Computed values

We ran r²SCAN ΔSCF on r²SCAN+rVV10 geometries on a surface Rh atom (bonded to 9 Rh, and to Cl of the adsorbate; 0.1 Å above the adsorbate-free surface's top heavy atom; one of 7 alike) beside the adsorbed product of the step WCl4* → WCl3* + Cl* (earlier: WCl5 dissociates at its bond to Cl) on uncovered (111) face of rhodium (surface concentration Γ = 1.01 nm⁻²) (remark: its lab check passed, but had no case like this; the product may have lower forms) and found that its core-level Rh 3d5/2 binding energy (from the Fermi level, calibrated to one measured line) is 306.91 eV, its core-level Rh 3d5/2 binding-energy shift (relative to the substrate's own line) is -0.31 eV, its initial-state part of the Rh 3d5/2 shift (relative to the substrate's own line) is -0.37 eV and its final-state (screening) part of the Rh 3d5/2 shift (relative to the substrate's own line) is 0.06 eV.